When monticellite (calcium magnesium orthosilicate) (at a temperature of 300 K) is calculated with r²SCAN, the median free path (heat carriers) is 26 nm, the median speed (heat carriers) is 4.0 km/s and the median lifetime (heat carriers) is 6.2 ps.
When SnTeSe4 (space group P2/m) (at a temperature of 300 K) is calculated with r²SCAN+rVV10, the median free path (heat carriers) is 36 nm, the median speed (heat carriers) is 1.8 km/s and the median lifetime (heat carriers) is 16 ps.
We ran r²SCAN+rVV10 on MgGa2Te4 (space group I-42m) (at a temperature of 300 K) and found that its median free path (heat carriers) is 59 nm, its median speed (heat carriers) is 1.7 km/s and its median lifetime (heat carriers) is 33 ps.
When MoRu3 (space group P-6m2) (at a temperature of 300 K) is calculated with r²SCAN, the median free path (heat carriers) is 26 nm, the median speed (heat carriers) is 2.1 km/s and the median lifetime (heat carriers) is 12 ps.
We ran r²SCAN on rocksalt aluminum nitride (at a temperature of 300 K) and found that its median free path (heat carriers) is 66 nm, its median speed (heat carriers) is 8.0 km/s and its median lifetime (heat carriers) is 7.4 ps.
When TbPS (space group Pnma) (at a temperature of 300 K) is calculated with r²SCAN, the median free path (heat carriers) is 34 nm, the median speed (heat carriers) is 2.5 km/s and the median lifetime (heat carriers) is 13 ps.
When rhombohedral gadolinium oxyfluoride (at a temperature of 300 K) is calculated with r²SCAN, the median free path (heat carriers) is 24 nm, the median speed (heat carriers) is 2.7 km/s and the median lifetime (heat carriers) is 8.9 ps.
When SrCuScSe2S (space group Cmcm) (at 300 K) is calculated with r²SCAN, the median free path (heat carriers) is 20 nm, the median speed (heat carriers) is 2.3 km/s and the median lifetime (heat carriers) is 8.8 ps.
We ran r²SCAN on Ca5VN5 (space group Pbcm) (at a temperature of 300 K) and found that its median free path (heat carriers) is 34 nm, its median speed (heat carriers) is 3.8 km/s and its median lifetime (heat carriers) is 7.1 ps.
When SrMg2BiSb (space group P3m1) (at 300 K) is calculated with r²SCAN+rVV10, the median free path (heat carriers) is 42 nm, the median speed (heat carriers) is 1.7 km/s and the median lifetime (heat carriers) is 26 ps.
We ran r²SCAN on Zn2Sn2As3N (space group C2) (at a temperature of 600 K) and found that its median free path (heat carriers) is 61 nm, its median speed (heat carriers) is 2.3 km/s and its median lifetime (heat carriers) is 22 ps.
We ran r²SCAN on MnInCr4Se8 (space group F-43m) (at a temperature of 300 K) and found that its median free path (heat carriers) is 79 nm, its median speed (heat carriers) is 2.2 km/s and its median lifetime (heat carriers) is 30 ps.
When Pd2Sn (space group Pnma) (at 300 K) is calculated with r²SCAN, the median free path (heat carriers) is 3.0 nm, the median speed (heat carriers) is 1.4 km/s and the median lifetime (heat carriers) is 2.0 ps.
We ran r²SCAN on Ba3MgTaNbO9 (space group P3m1) (at a temperature of 600 K) and found that its median free path (heat carriers) is 13 nm, its median speed (heat carriers) is 2.9 km/s and its median lifetime (heat carriers) is 4.3 ps.
When Ca4NF5 (space group Immm) (at 600 K) is calculated with r²SCAN, the median free path (heat carriers) is 3.8 nm, the median speed (heat carriers) is 3.1 km/s and the median lifetime (heat carriers) is 1.3 ps.
We ran r²SCAN on Ce3FeInS7 (space group P6_3) (at a temperature of 300 K) and found that its median free path (heat carriers) is 16 nm, its median speed (heat carriers) is 2.0 km/s and its median lifetime (heat carriers) is 7.0 ps.
When aluminum phosphite (Al2(HPO3)3) (space group P6_3/m) (at a temperature of 300 K) is calculated with r²SCAN, the median free path (heat carriers) is 46 nm, the median speed (heat carriers) is 3.5 km/s and the median lifetime (heat carriers) is 10 ps.
When Na4ScSbO6 (space group C2) (at a temperature of 600 K) is calculated with r²SCAN, the median free path (heat carriers) is 13 nm, the median speed (heat carriers) is 3.9 km/s and the median lifetime (heat carriers) is 3.1 ps.
We ran r²SCAN+U on NaCrGe2O6 (space group C2/c) (at a temperature of 300 K) and found that its median free path (heat carriers) is 23 nm, its median speed (heat carriers) is 3.4 km/s and its median lifetime (heat carriers) is 6.5 ps.
We ran r²SCAN+U on MgNiP2O7 (space group P-1) (at 300 K) and found that its median free path (heat carriers) is 33 nm, its median speed (heat carriers) is 3.7 km/s and its median lifetime (heat carriers) is 7.4 ps.
When AgAlCr4S8 (space group F-43m) (at a temperature of 300 K) is calculated with r²SCAN, the median free path (heat carriers) is 120 nm, the median speed (heat carriers) is 2.9 km/s and the median lifetime (heat carriers) is 43 ps.
We ran r²SCAN on beta-molybdenum monoboride (at a temperature of 300 K) and found that its median free path (heat carriers) is 89 nm, its median speed (heat carriers) is 4.0 km/s and its median lifetime (heat carriers) is 23 ps.
When YAlWO6 (space group P-31c) (at a temperature of 600 K) is calculated with r²SCAN, the median free path (heat carriers) is 15 nm, the median speed (heat carriers) is 3.1 km/s and the median lifetime (heat carriers) is 4.2 ps.
We ran r²SCAN+U on Mg6ZnMnO8 (space group P4/mmm) (at 300 K) and found that its median free path (heat carriers) is 160 nm, its median speed (heat carriers) is 5.3 km/s and its median lifetime (heat carriers) is 35 ps.